Relaxed structures from a DFT study of N on O's site in amorphous Ga-Zn oxide (Ga:Zn = 5:1)

They can include metastable forms and reference structures, such as a clean host or a free molecule. Learned potentials proposed many of the starting structures, and made any amorphous part.

A periodic cell (Ga60NO101Zn12, charge +1), relaxed in r2SCAN:
174
Lattice="12.8269 0 0 0 12.8269 0 0 0 12.8269" pbc="T T T"
O 8.6 0.955 0.027
O 5.343 6.088 0.143
O 8.045 5.139 0.24
Ga 5.044 12.804 0.183
Ga 1.516 4.071 0.291
O 2.405 8.847 0.35
Ga 8.422 8.963 0.408
O 6.661 2.782 0.721
Ga 6.26 4.61 0.737
O 10.232 8.861 0.813
Ga 3.838 9.935 0.804
Ga 1.286 11.775 0.801
O 11.196 1.08 0.903
O 12.502 4.795 1.013
O 0.071 10.345 1.005
O 12.673 7.573 1.159
O 3.8 0.786 1.316
O 2.173 5.589 1.312
Ga 5.688 7.677 1.335
Ga 11.016 10.523 1.336
Ga 0.175 1.779 1.391
Ga 3.567 2.546 1.441
O 6.354 12.472 1.427
Ga 1.082 8.902 1.617
Zn 7.353 1.254 1.713
O 9.403 11.451 1.705
O 7.445 8.194 1.809
O 2.667 11.116 1.786
Ga 8.724 4.778 1.91
O 1.802 2.942 1.962
O 0.755 0.168 2.145
Ga 0.589 6.186 2.097
O 4.945 9.471 2.247
O 4.561 3.961 2.253
Ga 11.365 4.326 2.424
O 10.122 5.871 2.394
Ga 10.389 1.575 2.466
O 6.998 4.919 2.548
Ga 3.506 5.572 2.523
O 9.65 3.322 2.583
O 4.767 6.837 2.707
O 12.083 2.634 2.842
Zn 5.719 11.253 2.783
O 1.561 7.74 3.038
O 8.642 0.917 3.208
O 11.622 10.602 3.199
Zn 2.921 12.703 3.282
Ga 8.83 11.813 3.382
Ga 7.736 8.858 3.541
Ga 12.588 12.137 3.52
O 12.448 5.493 3.57
O 7.384 10.687 3.614
Ga 5.799 4.141 3.692
O 11.22 0.522 3.843
Ga 10.617 6.806 3.916
Zn 4.648 8.448 3.868
Zn 1.891 3.314 3.967
O 9.437 8.339 4.011
O 4.439 11.775 4.109
O 2.853 5.103 4.216
O 3.018 1.74 4.264
O 11.893 8.097 4.293
O 6.27 2.552 4.463
Ga 10.759 9.615 4.585
Ga 0.824 7.738 4.734
O 6.459 8.235 4.679
O 1.165 12.117 4.67
Ga 8.632 1.823 4.912
Ga 11.967 1.95 4.88
O 9.613 11.114 4.897
O 0.364 3.308 5.165
O 5.444 5.076 5.26
O 3.559 7.79 5.269
O 10.264 2.582 5.421
O 10.585 5.618 5.382
N 7.205 2.881 5.609
Ga 12.433 4.981 5.6
Ga 3.798 5.971 5.57
O 1.316 9.181 5.819
Ga 4.936 11.793 5.837
O 8.406 0.345 5.985
Ga 3.541 1.697 5.998
O 0.765 6.391 6.021
Ga 8.329 11.158 6.288
O 12.123 0.744 6.369
Ga 7.039 7.972 6.392
O 11.195 9.675 6.445
Ga 0.904 12.661 6.394
O 5.01 0.707 6.457
Ga 6.824 4.568 6.508
O 7.721 6.222 6.524
Ga 3.071 9.079 6.525
O 8.427 9.169 6.687
O 6.524 11.176 6.651
Zn 6.812 1.28 6.909
Ga 9.536 5.84 6.927
O 4.042 10.545 6.856
Zn 10.417 0.087 6.989
O 2.272 0.792 7.065
Ga 0.075 9.728 7.06
Ga 10.364 3.017 7.227
O 3.235 3.061 7.263
O 11.861 4.107 7.313
O 3.935 5.982 7.419
O 5.715 8.435 7.588
Ga 9.982 8.772 7.605
O 0.832 11.287 7.635
O 9.039 4.204 7.7
Zn 1.157 7.136 7.848
O 9.378 11.528 7.789
O 10.335 7.056 7.919
O 2.803 8.219 8.126
Ga 4.115 4.334 8.174
O 6.014 4.263 8.189
Ga 5.775 10.302 8.165
O 10.05 1.562 8.282
O -0.001 8.633 8.508
Ga 2.348 1.78 8.661
Ga 4.462 7.549 8.661
O 7.059 1.02 8.775
O 1.037 5.596 8.917
Ga 12.695 4.193 8.958
O 4.834 11.541 9.269
O 10.059 9.394 9.399
O 7.233 10.098 9.368
Ga 8.878 10.852 9.429
Ga 8.739 1.009 9.471
O 0.966 2.8 9.513
Ga 1.168 11.487 9.476
Zn 5.414 0.503 9.637
O 1.48 0.42 9.733
O 3.915 1.788 9.704
Zn 9.466 4.033 9.746
O 3.495 4.442 9.927
Ga 6.477 4.981 9.863
Ga 11.823 9.286 9.9
O 5.393 6.474 9.958
O 12.248 11.102 9.997
O 4.811 8.92 10.136
O 11.323 4.241 10.159
O 8.209 5.421 10.184
Ga 2.061 5.527 10.42
O 2.187 10.289 10.406
Ga 3.997 10.549 10.543
O 9.012 12.314 10.531
O 8.706 2.417 10.737
Ga 0.499 1.537 10.922
O 11.454 1.084 10.968
Ga 4.206 3.058 10.995
O 2.837 7.081 10.983
Zn 6.707 9.242 11.027
O 6 3.656 11.099
O 12.499 8.473 11.364
Zn 1.654 8.62 11.374
Ga 4.615 7.207 11.525
Ga 11.81 12.144 11.458
O 5.767 0.945 11.595
O 0.81 4.989 11.633
Ga 8.735 6.223 11.749
Ga 7.148 2.199 11.826
O 7.98 7.871 11.815
Ga 11.693 4.723 11.977
O 10.591 6.325 11.997
O 0.673 12.557 12.121
Ga 10.245 1.886 12.23
O 4.304 11.224 12.289
O 7.758 10.453 12.394
O 10.618 11.235 12.412
O 0.628 2.45 12.536
O 3.337 3.368 12.582
O 5.152 8.612 12.642
Ga 8.844 11.928 12.579
O 10.429 3.607 12.7
Ga 11.424 7.789 12.699

A periodic cell (Ga60NO101Zn12, charge +1), relaxed in HSE06:
174
Lattice="12.8269 0 0 0 12.8269 0 0 0 12.8269" pbc="T T T"
O 8.612 0.945 0.018
O 5.361 6.086 0.135
Ga 5.046 12.802 0.179
Ga 1.504 4.066 0.297
O 8.059 5.162 0.258
O 2.391 8.877 0.354
Ga 8.424 8.965 0.404
O 6.678 2.796 0.704
Ga 6.282 4.621 0.739
O 10.235 8.867 0.799
Ga 3.836 9.944 0.803
Ga 1.279 11.773 0.818
O 11.194 1.091 0.92
O 12.494 4.792 1.013
O 0.071 10.346 1.042
O 12.673 7.563 1.144
O 3.826 0.811 1.313
O 2.162 5.579 1.325
Ga 5.685 7.682 1.326
Ga 11.011 10.524 1.341
Ga 0.171 1.777 1.4
Ga 3.566 2.561 1.425
O 6.349 12.474 1.424
Ga 1.07 8.887 1.613
Zn 7.366 1.246 1.688
O 9.399 11.447 1.702
O 7.439 8.206 1.8
O 2.69 11.152 1.772
Ga 8.73 4.785 1.924
O 1.807 2.939 1.961
Ga 0.581 6.183 2.096
O 0.741 0.166 2.153
O 4.941 9.471 2.239
O 4.558 3.962 2.254
Ga 11.37 4.329 2.43
O 10.121 5.869 2.416
Ga 10.397 1.585 2.481
O 7.002 4.905 2.549
Ga 3.504 5.566 2.521
O 9.662 3.329 2.573
O 4.761 6.835 2.687
O 12.086 2.641 2.844
Zn 5.729 11.245 2.779
O 1.539 7.741 3.038
O 8.647 0.921 3.212
O 11.6 10.621 3.205
Zn 2.961 12.717 3.265
Ga 8.831 11.815 3.377
Ga 7.742 8.857 3.534
Ga 12.583 12.143 3.531
O 12.444 5.499 3.568
O 7.395 10.681 3.602
Ga 5.795 4.14 3.686
O 11.227 0.538 3.853
Ga 10.618 6.81 3.925
Zn 4.667 8.435 3.861
Zn 1.894 3.31 3.971
O 9.439 8.341 4.006
O 4.454 11.773 4.109
O 2.864 5.102 4.215
O 3.005 1.731 4.287
O 11.888 8.104 4.288
O 6.269 2.568 4.475
Ga 10.752 9.62 4.583
Ga 0.811 7.741 4.734
O 6.475 8.23 4.675
O 1.136 12.104 4.696
Ga 8.627 1.821 4.919
Ga 11.96 1.957 4.898
O 9.601 11.113 4.893
O 0.352 3.317 5.157
O 5.45 5.083 5.246
O 3.571 7.79 5.265
O 10.254 2.583 5.43
O 10.591 5.628 5.393
N 7.191 2.878 5.596
Ga 12.431 4.984 5.606
Ga 3.807 5.975 5.561
O 1.32 9.166 5.831
Ga 4.937 11.784 5.835
O 8.41 0.348 5.991
Ga 3.528 1.681 6.016
O 0.755 6.395 6.016
Ga 8.331 11.154 6.286
O 5.003 0.696 6.445
O 12.116 0.759 6.381
Ga 7.048 7.966 6.388
O 11.2 9.672 6.436
Ga 0.888 12.667 6.407
Ga 6.815 4.566 6.497
O 7.721 6.212 6.518
Ga 3.076 9.068 6.523
O 6.528 11.173 6.643
O 8.43 9.165 6.68
O 4.055 10.527 6.846
Zn 6.805 1.269 6.909
Ga 9.532 5.841 6.93
Zn 10.398 0.106 6.994
O 2.255 0.792 7.083
Ga 0.077 9.732 7.056
Ga 10.366 3.022 7.234
O 3.243 3.043 7.282
O 11.87 4.096 7.315
O 3.936 5.975 7.404
O 5.731 8.43 7.589
Ga 9.985 8.781 7.599
O 0.817 11.291 7.643
O 9.054 4.211 7.709
Zn 1.155 7.132 7.847
O 9.383 11.518 7.779
O 10.313 7.067 7.916
O 2.817 8.203 8.119
Ga 4.109 4.337 8.168
O 6.008 4.273 8.179
Ga 5.787 10.299 8.157
O 10.035 1.574 8.289
O 12.823 8.635 8.497
Ga 2.341 1.777 8.677
Ga 4.476 7.548 8.655
O 7.054 1.014 8.776
O 1.029 5.6 8.93
Ga 12.696 4.192 8.961
O 4.848 11.526 9.269
O 10.071 9.405 9.387
O 7.245 10.097 9.354
Ga 8.884 10.855 9.418
Ga 8.728 1.011 9.475
O 0.955 2.793 9.516
Ga 1.169 11.488 9.48
Zn 5.41 0.499 9.646
O 1.466 0.42 9.746
O 3.899 1.778 9.728
Zn 9.462 4.03 9.758
O 3.481 4.443 9.915
Ga 6.47 4.979 9.856
Ga 11.828 9.285 9.892
O 5.38 6.465 9.954
O 12.26 11.094 10.011
O 4.822 8.91 10.14
O 11.323 4.255 10.153
O 8.196 5.411 10.202
Ga 2.054 5.528 10.429
O 2.201 10.29 10.391
Ga 4.009 10.54 10.54
O 9.015 12.311 10.519
O 8.686 2.414 10.733
Ga 0.492 1.54 10.929
O 11.457 1.077 10.985
Ga 4.19 3.071 10.988
O 2.831 7.072 11.004
Zn 6.727 9.236 11.009
O 5.984 3.65 11.076
O 12.495 8.476 11.359
Zn 1.658 8.629 11.374
Ga 4.612 7.204 11.522
Ga 11.823 12.139 11.464
O 5.78 0.935 11.598
O 0.806 4.976 11.636
Ga 7.135 2.208 11.811
Ga 8.737 6.224 11.75
O 7.989 7.872 11.814
Ga 11.689 4.723 11.971
O 10.591 6.327 11.995
O 0.677 12.544 12.133
Ga 10.248 1.876 12.245
O 4.315 11.219 12.283
O 7.773 10.451 12.385
O 10.628 11.249 12.425
O 0.632 2.438 12.546
O 3.326 3.377 12.574
O 5.132 8.602 12.643
Ga 8.853 11.924 12.571
O 10.426 3.602 12.672
Ga 11.424 7.79 12.69

A periodic cell (Ga60NO101Zn12, net moment 1 μB), relaxed in r2SCAN:
174
Lattice="12.8269 0 0 0 12.8269 0 0 0 12.8269" pbc="T T T"
O 5.351 6.094 0.116
O 8.095 5.137 0.191
Ga 5.059 12.793 0.22
Ga 1.519 4.064 0.31
O 2.42 8.827 0.335
Ga 8.431 9.01 0.422
Ga 6.307 4.584 0.549
O 6.695 2.774 0.739
O 10.251 8.838 0.777
Ga 3.855 9.906 0.821
Ga 1.293 11.764 0.793
O 11.22 1.044 0.909
O 12.504 4.811 1.008
O 0.079 10.329 0.959
O 12.711 7.572 1.133
O 3.786 0.758 1.337
O 2.188 5.559 1.347
Ga 5.714 7.621 1.336
Ga 11.029 10.495 1.315
Ga 0.17 1.772 1.406
Ga 3.55 2.519 1.481
O 6.36 12.499 1.479
Ga 1.108 8.913 1.615
O 9.339 11.273 1.673
O 7.447 8.219 1.808
O 2.636 11.054 1.797
Ga 8.68 4.803 1.911
O 1.781 2.923 1.979
O 0.803 0.164 2.147
Zn 7.025 1.378 2.086
Ga 0.601 6.187 2.101
O 4.532 3.881 2.332
O 4.954 9.494 2.279
Ga 10.362 1.575 2.448
Ga 11.332 4.339 2.387
O 10.094 5.894 2.378
O 9.634 3.346 2.528
O 6.939 5 2.455
Ga 3.547 5.503 2.544
O 4.73 6.847 2.689
O 12.049 2.652 2.814
Zn 5.718 11.257 2.82
O 1.557 7.748 3.044
O 8.735 0.84 3.119
O 11.658 10.598 3.164
Ga 8.839 11.808 3.338
Zn 2.881 12.696 3.304
Ga 7.73 8.871 3.547
Ga 12.614 12.137 3.513
Ga 5.946 3.966 3.621
O 12.414 5.511 3.559
O 7.378 10.701 3.687
O 11.271 0.516 3.805
O 6.736 2.341 3.764
Ga 10.609 6.811 3.903
Zn 4.631 8.443 3.854
Zn 1.871 3.319 3.975
O 9.439 8.356 3.991
O 4.412 11.796 4.118
O 2.831 5.108 4.234
O 3.011 1.758 4.288
O 11.886 8.103 4.285
Ga 10.769 9.635 4.554
Ga 0.808 7.72 4.732
O 6.454 8.207 4.667
O 1.175 12.11 4.687
Ga 8.348 1.903 4.782
Ga 11.898 1.963 4.861
O 9.643 11.134 4.859
O 0.323 3.307 5.135
O 5.469 4.845 5.224
O 10.158 2.532 5.348
O 3.62 7.741 5.287
O 10.543 5.627 5.377
Ga 3.879 5.906 5.536
Ga 12.394 4.972 5.592
O 8.28 0.337 5.84
O 1.347 9.146 5.819
Ga 4.894 11.812 5.848
Ga 3.507 1.712 6.026
O 0.719 6.383 6.022
N 7.462 2.954 6.149
Ga 8.267 11.199 6.183
O 12.08 0.757 6.35
O 5.005 0.743 6.435
Ga 7.02 8.012 6.393
O 11.23 9.722 6.408
Ga 0.861 12.695 6.396
Ga 3.102 9.034 6.525
Ga 6.792 4.617 6.623
O 7.68 6.265 6.589
O 8.411 9.206 6.624
O 6.475 11.168 6.633
Zn 10.287 0.155 6.827
Ga 9.525 5.902 6.941
O 3.998 10.55 6.862
Zn 6.81 1.284 6.977
Ga 0.104 9.741 7.037
O 2.243 0.807 7.083
Ga 10.254 3.041 7.132
O 3.226 3.066 7.31
O 11.832 4.065 7.272
O 4.046 5.952 7.382
Ga 9.976 8.861 7.542
O 5.699 8.467 7.596
O 0.845 11.303 7.625
O 9.332 11.547 7.69
O 9.111 4.308 7.794
Zn 1.13 7.122 7.84
O 10.358 7.151 7.858
O 2.817 8.163 8.122
O 9.971 1.581 8.201
Ga 4.118 4.333 8.223
Ga 5.758 10.332 8.165
O 5.998 4.268 8.308
O 0.026 8.651 8.49
Ga 2.367 1.786 8.689
Ga 4.482 7.536 8.665
O 7.054 0.867 8.807
Ga 12.68 4.154 8.908
O 1.039 5.561 8.892
O 10.062 9.453 9.343
O 7.232 10.117 9.339
Ga 8.865 10.906 9.348
O 4.804 11.545 9.283
Ga 8.742 1.024 9.462
O 0.964 2.787 9.514
Ga 1.19 11.489 9.461
Zn 5.408 0.495 9.7
O 3.944 1.82 9.74
O 1.534 0.412 9.76
Zn 9.476 4.048 9.774
Ga 11.816 9.293 9.863
O 3.491 4.453 9.966
Ga 6.481 5.003 9.95
O 5.391 6.496 9.981
O 12.274 11.1 9.986
O 11.345 4.253 10.143
O 8.217 5.464 10.187
O 4.823 8.924 10.175
Ga 2.042 5.532 10.415
O 2.195 10.286 10.403
O 9.067 12.316 10.492
Ga 4.001 10.549 10.573
O 8.667 2.44 10.7
O 11.482 1.077 10.943
Ga 0.523 1.526 10.935
Ga 4.231 3.081 11.045
O 2.821 7.09 10.967
Zn 6.743 9.252 11.002
O 6.001 3.733 11.248
O 12.494 8.47 11.323
Zn 1.641 8.627 11.369
Ga 11.819 12.135 11.439
Ga 4.594 7.249 11.53
O 5.781 0.941 11.636
O 0.825 4.988 11.645
Ga 8.771 6.262 11.738
O 7.996 7.9 11.827
Ga 7.249 2.083 11.933
Ga 11.719 4.712 11.956
O 10.623 6.319 11.973
O 0.678 12.556 12.119
Ga 10.295 1.85 12.233
O 4.305 11.224 12.316
O 7.742 10.47 12.364
O 10.63 11.247 12.413
O 0.633 2.445 12.545
O 3.334 3.35 12.62
Ga 8.852 11.923 12.569
O 10.473 3.576 12.665
Ga 11.454 7.778 12.68
O 5.147 8.612 12.687
O 8.663 0.94 12.79

A periodic cell (Ga60NO101Zn12, net moment 1 μB), relaxed in HSE06:
174
Lattice="12.8269 0 0 0 12.8269 0 0 0 12.8269" pbc="T T T"
O 5.367 6.095 0.101
O 8.115 5.153 0.186
Ga 5.061 12.792 0.217
Ga 1.504 4.062 0.317
O 2.404 8.859 0.339
Ga 8.433 9.008 0.418
Ga 6.335 4.582 0.488
O 6.723 2.777 0.723
O 10.253 8.843 0.762
Ga 3.854 9.911 0.826
Ga 1.295 11.764 0.816
O 11.23 1.05 0.934
O 12.489 4.806 1.006
O 0.081 10.333 0.998
O 12.71 7.563 1.117
O 3.796 0.78 1.309
Ga 5.712 7.61 1.323
Ga 11.027 10.494 1.32
Ga 0.174 1.776 1.428
O 2.171 5.548 1.365
Ga 3.541 2.528 1.469
O 6.347 12.512 1.489
Ga 1.096 8.898 1.611
O 9.342 11.274 1.664
O 7.439 8.225 1.797
O 2.659 11.083 1.797
Ga 8.675 4.805 1.909
O 1.778 2.919 1.985
Zn 7.016 1.387 2.096
Ga 0.586 6.184 2.1
O 0.794 0.162 2.163
O 4.95 9.495 2.278
O 4.513 3.867 2.352
Ga 11.329 4.343 2.394
O 6.932 4.99 2.425
O 10.082 5.888 2.398
Ga 10.365 1.582 2.465
O 9.64 3.35 2.505
Ga 3.541 5.492 2.545
O 4.721 6.839 2.67
O 12.045 2.661 2.822
Zn 5.713 11.254 2.821
O 1.531 7.748 3.044
O 8.739 0.84 3.123
O 11.636 10.615 3.171
Ga 8.834 11.806 3.324
Zn 2.876 12.684 3.328
Ga 7.73 8.869 3.536
Ga 12.603 12.142 3.526
Ga 5.949 3.974 3.604
O 12.403 5.519 3.555
O 7.382 10.694 3.663
O 11.276 0.533 3.817
O 6.752 2.36 3.765
Zn 4.651 8.425 3.845
Ga 10.602 6.813 3.91
Zn 1.877 3.317 3.988
O 9.436 8.358 3.983
O 4.414 11.795 4.127
O 2.84 5.108 4.24
O 2.986 1.742 4.32
O 11.875 8.108 4.279
Ga 10.757 9.638 4.551
Ga 0.789 7.724 4.731
O 6.47 8.201 4.664
O 1.15 12.102 4.708
Ga 8.343 1.902 4.789
O 9.625 11.13 4.848
Ga 11.89 1.975 4.874
O 0.309 3.321 5.129
O 5.484 4.853 5.21
O 3.636 7.74 5.285
O 10.148 2.539 5.354
O 10.545 5.639 5.388
Ga 3.895 5.909 5.527
Ga 12.386 4.977 5.598
O 8.28 0.339 5.84
O 1.349 9.133 5.826
Ga 4.891 11.8 5.852
Ga 3.494 1.696 6.048
O 0.704 6.389 6.017
N 7.452 2.954 6.155
Ga 8.27 11.198 6.179
O 4.99 0.727 6.434
O 12.075 0.772 6.356
Ga 7.031 8.011 6.389
O 11.235 9.72 6.397
Ga 0.849 12.706 6.409
Ga 3.106 9.021 6.523
Ga 6.786 4.621 6.623
O 7.679 6.263 6.588
O 8.416 9.205 6.619
O 6.478 11.163 6.622
Zn 10.275 0.172 6.832
Ga 9.521 5.905 6.948
O 4.008 10.531 6.859
Zn 6.799 1.262 6.973
Ga 0.106 9.747 7.029
O 2.226 0.812 7.107
Ga 10.254 3.047 7.138
O 3.239 3.049 7.333
O 11.836 4.056 7.274
O 4.054 5.945 7.368
Ga 9.981 8.869 7.534
O 5.715 8.465 7.598
O 0.833 11.308 7.628
O 9.339 11.543 7.676
O 9.118 4.313 7.794
Zn 1.126 7.117 7.838
O 10.338 7.161 7.858
O 2.83 8.144 8.115
O 9.958 1.591 8.205
Ga 4.114 4.339 8.222
Ga 5.771 10.332 8.16
O 5.993 4.277 8.309
O 0.024 8.654 8.476
Ga 2.369 1.789 8.711
Ga 4.496 7.537 8.657
O 7.051 0.843 8.799
Ga 12.679 4.151 8.911
O 1.028 5.564 8.904
O 10.079 9.468 9.328
O 7.249 10.117 9.322
Ga 8.875 10.911 9.333
O 4.821 11.533 9.285
Ga 8.729 1.024 9.459
O 0.955 2.779 9.52
Ga 1.202 11.492 9.46
Zn 5.408 0.495 9.711
O 1.536 0.411 9.777
O 3.937 1.823 9.774
Zn 9.467 4.041 9.782
Ga 6.473 5.008 9.95
Ga 11.825 9.294 9.852
O 3.473 4.46 9.956
O 5.377 6.493 9.974
O 12.296 11.092 9.995
O 11.341 4.266 10.132
O 8.207 5.463 10.191
O 4.838 8.918 10.181
Ga 2.031 5.538 10.422
O 2.215 10.288 10.385
O 9.072 12.313 10.477
Ga 4.017 10.543 10.576
O 8.623 2.441 10.676
Ga 0.529 1.525 10.948
O 11.499 1.061 10.96
Ga 4.216 3.112 11.048
O 2.813 7.086 10.987
Zn 6.769 9.248 10.98
O 5.976 3.768 11.266
O 12.491 8.479 11.317
Zn 1.646 8.641 11.368
Ga 11.849 12.123 11.446
Ga 4.59 7.252 11.525
O 5.815 0.918 11.639
O 0.818 4.978 11.649
Ga 8.78 6.268 11.725
O 8.007 7.902 11.821
Ga 7.275 2.047 11.944
Ga 11.713 4.712 11.946
O 10.627 6.323 11.966
O 0.695 12.542 12.134
Ga 10.33 1.829 12.255
O 4.317 11.218 12.315
O 7.76 10.467 12.354
O 10.65 11.255 12.42
O 0.636 2.433 12.56
O 3.317 3.367 12.62
O 10.469 3.564 12.622
Ga 8.873 11.912 12.551
Ga 11.455 7.782 12.669
O 5.12 8.601 12.696
O 8.696 0.926 12.766

A periodic cell (Ga60NO101Zn12, charge -1), relaxed in r2SCAN:
174
Lattice="12.8269 0 0 0 12.8269 0 0 0 12.8269" pbc="T T T"
O 8.575 0.939 0.006
O 5.391 6.096 0.13
Ga 5.053 12.78 0.201
Ga 1.554 4.062 0.275
O 8.093 5.197 0.323
O 2.428 8.843 0.305
Ga 8.449 9.002 0.449
O 6.648 2.819 0.687
Ga 6.311 4.635 0.76
O 10.27 8.854 0.798
Ga 3.858 9.911 0.808
Ga 1.283 11.768 0.785
O 11.178 1.054 0.963
O 12.518 4.849 0.965
O 0.064 10.342 0.974
O 12.744 7.593 1.111
O 3.813 0.762 1.35
Ga 0.157 1.781 1.338
O 2.239 5.575 1.297
Ga 5.721 7.659 1.34
Ga 11.016 10.528 1.342
Ga 3.602 2.535 1.435
O 6.382 12.462 1.418
Ga 1.126 8.945 1.593
O 9.298 11.245 1.709
O 7.462 8.216 1.835
O 2.636 11.058 1.779
Zn 7.157 1.355 1.908
O 1.831 2.937 1.913
Ga 8.74 4.871 2.012
Ga 0.665 6.212 2.05
O 0.814 0.195 2.119
O 4.602 3.925 2.245
O 4.961 9.481 2.261
Ga 11.414 4.393 2.412
O 10.175 5.97 2.398
Ga 3.56 5.505 2.535
Ga 10.468 1.664 2.579
O 9.715 3.423 2.58
O 6.996 4.979 2.591
O 12.146 2.715 2.727
O 4.753 6.843 2.684
Zn 5.735 11.266 2.794
O 1.609 7.791 3.003
O 8.799 0.87 3.082
O 11.651 10.707 3.178
Zn 2.948 12.736 3.255
Ga 8.817 11.844 3.372
O 12.591 5.484 3.528
Ga 12.653 12.222 3.523
O 6.629 2.238 3.599
Ga 7.729 8.898 3.572
Ga 5.927 3.897 3.658
O 7.369 10.713 3.696
O 11.386 0.636 3.934
Zn 1.754 3.272 3.906
Ga 10.585 6.917 3.925
Zn 4.673 8.428 3.866
O 9.46 8.447 3.993
O 4.428 11.782 4.091
O 2.986 1.773 4.245
O 2.841 5.053 4.198
O 11.919 8.17 4.251
Ga 10.795 9.719 4.569
Ga 8.125 1.824 4.693
Ga 0.853 7.776 4.68
O 6.474 8.208 4.687
O 1.214 12.1 4.684
O 9.647 11.189 4.887
Ga 11.822 1.953 5.209
O 0.293 3.268 5.208
O 5.443 4.784 5.229
O 10.64 5.668 5.289
O 3.608 7.715 5.257
O 10.067 2.44 5.401
Ga 12.5 5.028 5.523
Ga 3.863 5.873 5.516
O 7.891 0.237 5.627
O 1.364 9.188 5.795
Ga 4.918 11.789 5.825
Ga 3.474 1.728 5.986
O 0.84 6.44 5.953
N 7.541 2.908 6.191
Ga 8.243 11.265 6.178
O 4.926 0.717 6.411
Ga 7.081 7.914 6.41
O 11.239 9.747 6.43
Ga 0.949 12.608 6.406
Ga 3.12 9.016 6.501
O 12.175 0.692 6.57
Ga 6.878 4.614 6.569
O 7.746 6.224 6.597
O 8.409 9.212 6.637
O 6.457 11.122 6.665
O 3.984 10.543 6.823
Zn 6.697 1.265 6.946
Ga 9.238 2.798 7.017
Ga 0.124 9.708 7.045
O 2.251 0.813 7.071
Ga 10.139 5.646 7.099
O 11.816 4.554 7.245
Zn 10.6 0.023 7.305
O 3.208 3.08 7.272
O 4.013 5.946 7.363
Ga 9.96 8.802 7.507
O 5.709 8.429 7.574
O 0.872 11.26 7.658
O 9.267 11.611 7.727
Zn 1.18 7.121 7.797
O 10.497 7.169 7.904
O 9.212 4.341 7.973
O 2.844 8.174 8.113
O 9.799 1.538 8.245
Ga 4.15 4.319 8.177
O 6.017 4.268 8.248
Ga 5.747 10.274 8.163
O 0.079 8.648 8.512
Ga 2.303 1.816 8.648
Ga 4.5 7.499 8.638
O 6.946 0.865 8.801
Ga 12.65 4.276 8.838
O 1.085 5.616 8.903
O 10.059 9.447 9.303
O 4.771 11.49 9.266
O 0.879 2.829 9.402
O 7.204 10.072 9.367
Ga 8.83 10.853 9.366
Ga 8.606 0.948 9.519
Ga 1.155 11.499 9.503
O 1.401 0.453 9.712
Zn 5.31 0.455 9.676
O 3.851 1.768 9.715
Ga 11.806 9.275 9.839
Zn 9.543 3.972 9.879
O 3.498 4.421 9.918
Ga 6.521 4.973 9.891
O 5.41 6.46 9.965
O 12.219 11.108 9.978
O 11.404 4.282 10.163
O 4.813 8.888 10.167
O 8.234 5.383 10.289
Ga 2.086 5.524 10.404
O 2.167 10.29 10.422
O 8.991 12.259 10.527
Ga 3.981 10.503 10.564
O 8.634 2.387 10.721
Ga 0.41 1.615 10.841
O 11.412 1.071 10.969
Ga 4.224 3.042 10.986
O 2.852 7.077 10.983
Zn 6.73 9.236 11.05
O 5.997 3.632 11.081
O 12.482 8.484 11.32
Zn 1.636 8.594 11.35
Ga 4.63 7.226 11.517
Ga 11.807 12.137 11.462
O 5.711 0.949 11.612
O 0.869 4.99 11.631
Ga 8.767 6.236 11.8
O 8.023 7.894 11.849
Ga 7.137 2.173 11.854
Ga 11.738 4.715 11.97
O 10.625 6.321 12.002
O 0.671 12.538 12.106
Ga 10.22 1.835 12.3
O 4.3 11.211 12.297
O 7.73 10.447 12.394
O 0.611 2.46 12.483
O 10.603 11.288 12.454
O 3.35 3.33 12.57
O 10.429 3.586 12.599
Ga 8.8 11.923 12.628
Ga 11.456 7.787 12.688
O 5.174 8.612 12.663
